First-principles data

Crystal, Symmetry, System, Method, Remark, Result
TiPd2Al, "P6_3/mmc, hexagonal", -, LDA, -, electronic DOS in a window of about ±0.4 eV centered on the Fermi energy 0.690 states/eV per atom
Ru2Al3, "I4/mmm, tetragonal", -, RPA@r2SCAN, -, formation energy per atom -0.70 eV per atom
TiTaCo, "Fmmm, orthorhombic", -, MACE-MPA-0 (machine-learned potential), -, bulk elastic modulus 169 GPa
KGaOS, Pmm2, -, r²SCAN, -, density ρ 3.182 g/cc; nearest-neighbor distance averaged over all atoms 2.179 angstrom; unit cell dimension a 3.305 angstrom; b-axis length 3.750 angstrom; cell length c 6.606 angstrom; mean bond length at the S site for 2-fold coordination 2.273 angstrom
Ru4SiGe, "P2_1/c, monoclinic", superlattice with a 2 + 2 repeat, PBEsol, -, bulk elastic modulus 273 GPa
gallium selenide, -, "two-dimensional crystal, bilayer, 180° twist, Se above subsurface Se", r2SCAN+D3(BJ), -, VBM depth below vacuum 5.64 eV
Al2Ga2Se3STe2, Cm, 1 + 1 superlattice, r²SCAN, -, V/N 28.2 A^3/atom
YScC3N6, Cm, 1 + 1 superlattice, r²SCAN, -, optical absorption threshold at 10 per micron 3.454 eV; reflectance at 589 nm 17.13 %; refractive index at 589 nm 2.413; extinction coefficient at 589 nm 0.000; refractive index at 193 nm 1.971; extinction coefficient at 193 nm 1.005
Ti2AlInN, "P2/m, monoclinic", superlattice with a 1 + 1 repeat, r²SCAN, -, formation energy per atom -0.94 eV per atom
Nb2Te2Se, "C2/m, monoclinic", -, WC, doubtful: it includes the strain energy of another functional's geometry, formation energy per atom -0.61 eV per atom
ZrTiTe4, "C2/m, monoclinic", -, SCAN, -, electronic DOS in a window of about ±0.4 eV centered on the Fermi energy 0.394 states/eV per atom
Sr2Li2BiSbTe6, "Pm, monoclinic", superlattice with a 1 + 1 repeat, r²SCAN, -, formation energy per atom -1.00 eV per atom